First-principles data

PBEsol ΔSCF on r2SCAN+rVV10 geometries run on pristine monoclinic HfO2(-111), Cl atom (in Cl3Si; bonded to Si, and to Hf of the surface; Cl-Si 2.22 Å, Cl-surface Hf 2.67 Å) of the adsorbed product of the step SiCl3* → SiCl2* + Cl* (earlier: Si2Cl6 dissociates at its bond to SiCl3; SiCl3 = trichlorosilyl), at a coverage of 0.76/nm² (remark: its lab check passed, but had no case like this; the product may have lower forms) finished: EB(Cl 2p3/2) (adsorbate-free surface E_vac = 0, calibrated to one experimental line) = 204.66 eV